First-principles data

amorphous Si4O5N2, reaction Si-O + HCl → Si-Cl + H-O of one molecule with one Si-O bond, at one 1.61 Å bond picked as typical, with the attacked Si bonded to 2 O and 2 N, and the leaving O to 2 Si at an angle of 167° to the bond, at the transition state by r²SCAN+rVV10 (remark: a learned potential made the glass; the highest of 2 saddles; a higher saddle may lie on the way) => ν_imag (rest of the glass frozen) 360 1/cm, d(Si–O) between the attacked and leaving atoms 1.85 Å, distance between the attacked Si and the Cl of the molecule 2.10 Å, distance between the attacking molecule's chlorine and the transferring hydrogen 3.46 Å, separation between the departing oxygen and the hydrogen being transferred 1.22 Å